DFT results

Crystal; Symmetry; System; Theory; Surface energy γ [J/m2]
Ti₃Zr (100) surface; Pmmn, orthorhombic; -; r2SCAN; 1.95
RuLa₃N₅ (111) surface; I4/mcm, tetragonal; -; r2SCAN+rVV10; 1.21
Hg₃Te₂I₂ (110) surface; Cmm2, orthorhombic; -; r2SCAN+rVV10; 0.25
Ta5GaSn2; I4/mcm; (411) surface; r2SCAN; 2.00